Calculated properties

Q: What does r2SCAN give for ordered ZnS₀.₅Te₀.₅ (R3m, no. 160)?
A: The calculated direct band gap is 0.804 eV.

Task: estimate the HSE06@PBE result for a 2D sheet of ordered Sn₀.₇₅Ge₀.₂₅Se.
Answer: calculated direct band gap 1.616 eV

In the lab, Ga0.5In0.5P (alloy, F-43m) shows a band gap of 1.92 eV (298 K, totally disordered alloy, near 1:1 Ga:In).
Task: estimate the PBE+D3 result for CuAu-ordered InGaP2 (P-4m2).
Answer: calculated direct band gap 0.866 eV

Task: estimate the HSE06 result for Li₂H₂SbCl (Pm, no. 6).
Answer: calculated direct band gap 1.380 eV

Task: estimate the GLLB-SC result for a 2D sheet of GaTeCl.
Answer: calculated direct band gap 3.607 eV

Task: estimate the PBE0@PBE result for KO₃Br (R3m, no. 160) (ε_[11̄00] = +1.6%, uniaxial).
Answer: calculated direct band gap 6.295 eV

Q: What does HSE06@PBE give for Hf2ZrS6 (C2/m) (+3% biaxial strain in the (001) plane)?
A: The calculated direct band gap is 1.998 eV.

Task: estimate the PBEsol result for Pb₂ZrHfO₆ (Fm3̄m, no. 225) (constrained to the Pb₂ZrTiO₆ lattice).
Answer: calculated direct band gap 2.364 eV

Q: What does B3LYP give for Pb₂SnTiO₆ (P4mm, no. 99)?
A: The calculated direct band gap is 3.654 eV.

When MnCO3 (R-3c) is measured, the ordered moment is 5 μB (calcite, for Mn).
Task: estimate the PBE0 result for rhodochrosite (manganese carbonate) (R3̄c, no. 167).
Answer: calculated direct band gap 6.245 eV and largest single-site spin moment (m_max) 4.601 μB

Task: estimate the r2SCANh result for ScInAlN₃ (P3m1, no. 156) (biaxially strained by -1% in the (0001) plane).
Answer: calculated direct band gap 3.380 eV

In the lab, ZrS3 (P21/m) shows a smallest direct gap of 2.57 eV (ZrSe3 type, single crystal, E perpendicular to b, optical absorption).
Q: What does GFN1-xTB (tight binding) give for zirconium trisulfide (P2₁/m, no. 11) (remark: doubtful: it relaxed to a cell whose proportions differ from the given one's by over 8%)?
A: The calculated direct band gap is 1.183 eV.